First-principles data

formula, symmetry, theory, optical dielectric constant, ε_ionic, refractive index (RI), birefringence, below-gap reflectance, high-frequency polarizability α_∞ [Å³ per formula unit]
IrSiS, #14, DFT (r2SCAN), 13.2, 3.39, 3.63, 0.194, 0.322, 9.16